Simulation summary

- α-AlF$_{3}$(01$\bar{1}$2), 5c site, reaction Al(OiPr)2* + F* → Al vacancy + AlF(OiPr)2(g) at a top Al atom (originally bonded to 5 F), periodic surface cell, 1.92 nm² in area: RPBE//r²SCAN+rVV10 (remark: not checked against measurements; a state may be metastable) desorption energy of the volatile etch product 2.10 eV
- fluorinated m-ZrO$_{2}$($\bar{1}$11), F areal density 18.0 × 10¹⁴ cm⁻², reaction Zr(CH3)3* + F* → Zr vacancy + ZrF(CH3)3(g) at a top Zr atom (originally bonded to 6 F; already out on the surface, 6.4 Å from its lattice site), reconstructed surface, 1.33 nm² cell: ωB97M-V//r²SCAN+rVV10 (remark: not checked against measurements; the last uptake includes an O atom's return to its site; the surface has many rebuilt forms, and lower ones may exist; the surface is metastable, as it has a lower form) desorption energy of the volatile etch product 2.36 eV